Computed values

Q: What does r²SCAN give for double perovskite AgKCs2F6?
A: The elastic constant (C11) is 77.9 GPa, the elastic constant (C12) is 16.7 GPa and the elastic constant (C44) is 12.0 GPa.

Task: estimate the r²SCAN result for MgNiRuGe (space group F-43m) (remark: metallic, and in good metals electrons carry most of the heat).
Answer: bulk over shear modulus 2.69, longitudinal sound speed 5.62 km/s, transverse sound speed 2.80 km/s, mean sound speed 3.14 km/s, Debye temperature 396 K and minimum lattice thermal conductivity 1.1 W/(m K)